Computed values

With PET-MAD-S 1.6 (machine-learned potential), we obtain for CGe3Si3Sn [Cm, #8] a heat of formation of 0.15 eV atom⁻¹.

With r²SCAN+rVV10, we obtain for C3Ge2Si4Zr [R3m, #160] an electronic DOS in a window of about ±0.2 eV centered on the Fermi energy of 0.275 states/eV per atom.

With PET-OMat-S (machine-learned potential), we obtain for AlBi2Sc [R3m, #160] a V/N of 36.0 Å³/atom.

Calculations on Li2NbO8Ti3 [R-3m, #166] with GGA-PBE yield an electronic DOS in a window of about ±0.4 eV centered on the Fermi energy of 0.426 states/eV per atom.

With PBEsol0, we obtain for AlBNP [P-6m2] a theoretical Eg of 0.99 eV.

Calculations on GeNa6S [P-6m2, #187] (under an applied pressure of 4 GPa) with GGA-PBEsol yield a volumetric strain of -13.69 %.

With GGA-PBEsol, we obtain for CuAu-I-type MnPt (remark: doubtful: the run may have ended in a false, metastable or unconverged electronic or spin state) a unit-cell parameter a of 2.741 Å, a c lattice constant of 3.698 Å, a crystal density of 14.94 g/cm3 and an average nearest-neighbor distance ⟨dNN⟩ of 2.679 Å. In the lab, it shows a = 2.827 Å (β1, primitive tetragonal, 50 at.% Pt, c/a = 1.298, X-ray diffraction).

With PBE+D3(BJ), we obtain for HfVSe4 [P2/m] (+1.5% biaxial strain in the (100) plane) a magnetic moment per atom of 0.19 μ_B/atom.

Calculations on O4SiTi [Cmmm, #65] (at the lattice parameters of GeSiO4) with GGA-PBEsol yield a theoretical Eg of 1.08 eV.

Calculations on CuIrSc4Zn2 [R-3m, #166] with PET-MAD-S 1.6 (machine-learned potential) yield a K0 of 90 GPa.

With r²SCAN, we obtain for InAu3O2 [Pmma] a longest In bond length in the first coordination shell of 2.381 Å.

With vdW-DF-cx, we obtain for SeTe2Zn3 [P3m1, #156] a directionally averaged hole effective mass (harmonic mean) of 0.206 m₀.

Calculations on BIn2Sb3 [Imm2, #44] (ε_[001] = -1.2%, uniaxial) with PBE+D3(BJ) yield a theoretical Eg of 0.00 eV.

With MACE-MPA-0 (machine-learned potential), we obtain for MgSe2Zn [P3m1, #156] a K0 of 51 GPa.

With GGA-PBE, we obtain for CGePbSn [P-4m2, #115] (biaxially strained by -1.6% in the (001) plane) a V/N of 23.9 Å³/atom.

With LDA, we obtain for STeW [P-3m1, #164] (remark: without LO-TO splitting) a highest-frequency Γ mode without LO–TO splitting of 405 cm⁻¹.

With PBE+D2, we obtain for Br2N2NiV [P-6m2, #187] a magnetic moment per atom of 0.40 μ_B/atom.

Calculations on Se4TeZn5 [Imm2, #44] with GGA-PBEsol yield a V/N of 23.5 Å³/atom.

Calculations on Si4VW [I41/amd, #141] with MACE-MPA-0 (machine-learned potential) yield a single-crystal elastic constant C44 of 153.7 GPa, a polycrystalline Poisson's ratio ν (Hill average) of 0.234, an isotropic aggregate VP of 7.762 km/s, a S-wave velocity of the polycrystalline material of 4.574 km/s and a Debye temperature from elastic constants of 639.1 K.

With rev-vdW-DF2, we obtain for Cl2Fe [R-3m, #166] a crystal density of 3.436 g/cm3, an average nearest-neighbor distance ⟨dNN⟩ of 2.451 Å, a unit-cell parameter a of 3.475 Å, a c lattice constant of 17.57 Å and an average Fe-site bond length (4 nearest neighbors) of 2.451 Å. As measured, Cl2Fe (R-3m) has a density of 3.16 g/cm³ (hexagonal, 298 K) and a = 3.593, c = 17.58 Å (lawrencite, rhombohedral).

With revTPSS, we obtain for BrCuO2Sr2 [R-3m, #166] a theoretical lowest direct bandgap of 2.603 eV.

With GGA-PBE, we obtain for Ba2MnO6Zr [P4/mmm, #123] (remark: not the ground state) a unit-cell parameter a of 5.712 Å, a c lattice constant of 4.157 Å, a crystal density of 6.327 g/cm3 and an average nearest-neighbor distance ⟨dNN⟩ of 2.159 Å.

With PBE+D3(BJ), we obtain for Co3Ni2Ge2Si3 [Cmmm] a magnetic moment per atom of 0.17 μ_B/atom.

Calculations on cubic FeLaO3 with HSE (remark: doubtful) yield a magnetic moment per atom of 1.00 μ_B/atom. Measurements on FeLaO3 (orthorhombic perovskite, Pnma) find a saturation moment per atom of 0.0088 μB (single crystal, in a saturating field, weak ferromagnetic moment of canted antiferromagnet).

Calculations on Cu2S3SeSnZn [P1, #1] (ε_[010] = +1.2%, uniaxial) with r²SCAN yield a strain energy per atom of 0.532 meV atom⁻¹ and a uniaxial stress (tension positive) of 0.643 GPa.

Calculations on delta-MoN [P63mc] with GGA-PBE yield a unit-cell parameter a of 5.743 Å, a c lattice constant of 5.659 Å, a crystal density of 9.036 g/cm3, an average nearest-neighbor distance ⟨dNN⟩ of 2.146 Å, a min. Mo–1NN distance of 2.131 Å and a longest Mo bond length in the first coordination shell of 2.227 Å. In experiments on it, a = 5.725, c = 5.608 Å (hexagonal, N superlattice). In experiments on MoN (hexagonal), the density is 9.2 g/cm³ (298 K).

With GGA-PBE, we obtain for A15 Nb3Si (under an applied pressure of 8 GPa) an electronic DOS in a window of about ±0.2 eV centered on the Fermi energy of 1.274 states/eV per atom.

With PBEsol+SOC, we obtain for a sheet of In2SeS a theoretical lowest direct bandgap of 1.735 eV.

With GGA-PBEsol, we obtain for InGa2Al2P5 [R3m] a V/N of 21.3 Å³/atom.

With GGA-PBEsol, we obtain for O2Sn [Fd-3m, #227] a theoretical lowest direct bandgap of 1.587 eV. In experiments on O2Sn (tetragonal, P42/mnm), the band gap is 3.6 eV.

Calculations on MoS2Se2W [Cm, #8] with PET-MAD-S 1.6+D3(BJ) (machine-learned potential) yield a V/N of 19.2 Å³/atom.

With MACE-MPA-0 (machine-learned potential), we obtain for HfMnSi [Cmcm, #63] a K0 of 144 GPa.